Computed values

| Formula | System | Method | Remark | Equilibrium defect charge at EF − EV = 0, referenced to the 4H-SiC valence band [e] | Lowest-formation-energy charge state at the 4H-SiC conduction band minimum [e] |
|---|---|---|---|---|---|
| missing C atom near the SiO2/4H-SiC(11-20) interface | 0.7 Å into the 4H-SiC from interface 1, at a site bonded to 4 Si | hybrid DFT (HSE06) | one site in one model; shallow levels aren't counted; the defect moves or rebonds away from this site; includes a wider rearrangement of the stack | 2 | -2 |